First-principles data

When Al2Ga2Se3Te3 in P2/m, monoclinic is calculated with r²SCAN+D3(BJ), the density is 5.441 g/cm³, the mean distance to the nearest neighbour is 2.576 Å, the lattice constant a is 6.658 Å, the lattice constant b is 3.804 Å, the lattice constant c is 9.803 Å and the β of the conventional cell is 91.63 °.
When Ru6HfGe4 in P-6m2, hexagonal is calculated with r²SCAN, the density is 10.81 g/cm³, the mean distance to the nearest neighbour is 2.495 Å, the lattice constant a is 7.084 Å, the lattice constant c is 3.801 Å and the mean distance from the Ru site to its first shell of neighbours is 2.638 Å.
We ran r²SCAN on LaSb in P63/mmc and found that its density is 4.987 g/cm³, its mean distance to the nearest neighbour is 3.207 Å, its lattice constant a is 5.554 Å, its lattice constant c is 6.498 Å and its shortest distance from La to another atom is 3.207 Å.
We ran r²SCAN on Ti5Rh4Pt in P4/mmm, tetragonal and found that its density is 9.445 g/cm³, its mean distance to the nearest neighbour is 2.679 Å, its lattice constant a is 2.927 Å, its lattice constant c is 17.36 Å and its mean distance from the Rh site to its first shell of neighbours is 2.757 Å.
We ran r²SCAN on HfTiN2H2 in P4mm, tetragonal and found that its density is 6.801 g/cm³, its mean distance to the nearest neighbour is 2.112 Å, its lattice constant a is 3.593 Å, its lattice constant c is 4.850 Å and its mean distance from the Hf site to its 8 nearest neighbours is 2.192 Å.
When K2SrO2 in P-3m1, trigonal is calculated with GGA-PBEsol, the density is 2.745 g/cm³, the mean distance to the nearest neighbour is 2.557 Å, the lattice constant a is 3.792 Å, the lattice constant c is 9.611 Å and the mean distance from the K site to its 7 nearest neighbours is 3.126 Å.
When Li3Mg in Fm-3m, cubic is calculated with GGA-PBEsol, the density is 0.939 g/cm³, the mean distance to the nearest neighbour is 2.959 Å, the lattice constant a is 6.835 Å and the mean distance from the Mg site to its 8 nearest neighbours is 2.959 Å.
When low cristobalite (SiO2) is calculated with r²SCAN, the density is 2.312 g/cm³, the mean distance to the nearest neighbour is 1.612 Å, the lattice constant a is 4.990 Å, the lattice constant c is 6.932 Å and the shortest distance from Si to another atom is 1.612 Å. When it is measured, the density is 2.26 g/cm³ (cristobalite, X-ray density, phase in fly ash sintered at 1200 C, X-ray diffraction) and a = 4.96, c = 6.94 Å (α-cristobalite).
We ran GGA-PBEsol on Ag3CuAl2 in Amm2, orthorhombic and found that its density is 8.008 g/cm³, its mean distance to the nearest neighbour is 2.686 Å, its lattice constant a is 4.411 Å, its lattice constant b is 2.980 Å, its lattice constant c is 13.92 Å and its mean distance from the Al site to its 12 nearest neighbours is 2.791 Å.
When NbAu2 in Fd-3m is calculated with r²SCAN, the density is 14.90 g/cm³, the mean distance to the nearest neighbour is 2.831 Å, the lattice constant a is 7.572 Å and the mean distance from the Au site to its 6 nearest neighbours is 2.677 Å.
We ran r²SCAN on In5BN5Sb in Cm, monoclinic and found that its density is 6.678 g/cm³, its mean distance to the nearest neighbour is 1.969 Å, its lattice constant a is 21.43 Å, its lattice constant b is 3.353 Å, its lattice constant c is 5.414 Å and its β of the conventional cell is 96.85 °.
When K4WO5 in I4, tetragonal is calculated with HSE, the density is 3.857 g/cm³, the mean distance to the nearest neighbour is 2.157 Å, the lattice constant a is 8.055 Å, the lattice constant c is 5.577 Å and the mean distance from the K site to its 6 nearest neighbours is 2.823 Å.